Simulation summary

HSE06 ΔSCF on r²SCAN geometries run on amorphous InGaZnO₄, Ga atom (neighbours O at 1.81, 1.85 and 1.89 Å; H at 1.60 Å; nearest metal Ga at 3.18 Å; 1.6 Å from the defect) at an O vacancy holding two H (charge +2; as one H on metal and a hydroxyl; the missing O was bonded to 1 In, 1 Ga and 1 Zn; nearest metals Ga at 1.8 Å, In at 2.4 Å, Zn at 2.5 Å, Zn at 3.0 Å and Ga at 3.6 Å) (remark: not checked against measurements; a learned potential made the glass; without the cell's charged background, about 0.2 eV higher per unit of positive charge) finished: core-level Ga 2p binding-energy shift (relative to its element's mean in the defect-free film) = 0.41 eV